Computed values

Task: estimate the r2SCAN+rVV10 result for Ca₂HgSb (space group Amm2, no. 38).
Answer: average Ca Bader charge 1.40 e, average Hg Bader charge -1.23 e and average Sb Bader charge -1.57 e

Task: estimate the r2SCAN+rVV10 result for C₁₄H₂₄Cu₂O₁₈ (space group P1̄, no. 2).
Answer: average Cu Bader charge 1.28 e, average H Bader charge 0.55 e, average C Bader charge 0.48 e and average O Bader charge -1.24 e